r2SCAN gives a S substitutional on Te (next to 3 Ca, 1 La and 2 Y) in Ca4LaY3Te8 (space group R-3m) (1 in 16) a substitution energy E_sub of -0.88 eV.
SevenNet-l3i5+D3(BJ) (machine-learned potential) gives a S substitutional on Se (site 1 of 3) in Cd3HgSe4 (space group Pmn2_1) (1 in 16) a substitution energy E_sub of -0.21 eV.